Compound & System & Functional & Remark & E$_{removal}$ (easiest site found, any ligands from the surface) [eV] \\
\hline
HF-adsorbed rutile SnO$_2$(110) (surface density 4.7 HF nm⁻², no preadsorbed species) & removal of one surface atom as H2O(g), 1.29 nm^2 surface supercell & HSE06//r2SCAN+rVV10 & not checked against measurements; an upper bound; sensitive to the slab's thickness & 2.96 \\
bare 4H-SiC(11$\bar{2}$0) & removal of one surface atom as Si(g), 1.07 nm^2 surface supercell & HSE06//r2SCAN+rVV10 & not checked against measurements; an upper bound & 7.17 \\
bare Ir(111) following oxygen adsorption, 5.2 × 10¹⁴ cm⁻² O added & removal of one surface atom as IrO2(g), 0.76 nm^2 surface supercell & rev-vdW-DF2//r2SCAN+rVV10 & not checked against measurements; an upper bound & 6.36 \\
bare W(100) following fluorine adsorption, 30.0 × 10¹⁴ cm⁻² F added & removal of one surface atom as WF5(g), 0.80 nm^2 surface supercell & rev-vdW-DF2//r2SCAN+rVV10 & not checked against measurements; a rebuilt layer, which a real surface needn't reach; an upper bound; r2SCAN+rVV10's magnetism here may be an artefact & 1.89 \\
Cl adsorbed on clean Si(111)-2×2 (adatom and rest-atom structure), 11.7 atoms/nm² & removal of one surface atom as SiCl4(g), 1.53 nm^2 surface supercell & HSE06//r2SCAN+rVV10 & not checked against measurements; a rebuilt layer, which a real surface needn't reach; an upper bound & -0.18 \\
bare Nb(110) following bromine adsorption, 3.3 × 10¹⁴ cm⁻² Br added & removal of one surface atom as NbBr3(g), 0.92 nm^2 surface supercell & r2SCAN+rVV10 & not checked against measurements; an upper bound & 9.70 \\
clean ZrN(100) & removal of one surface atom as Zr(g), 0.84 nm^2 surface supercell & r2SCAN+rVV10 & not checked against measurements; an upper bound & 8.88 \\
GaN (10$\bar{1}$0) surface, bare before adsorption, with 18.3 × 10¹⁴ H atoms/cm² adsorbed & removal of one surface atom as NH3(g), 0.99 nm^2 surface supercell & RPBE//r2SCAN+rVV10 & not checked against measurements; a rebuilt layer, which a real surface needn't reach; an upper bound & 1.39 \\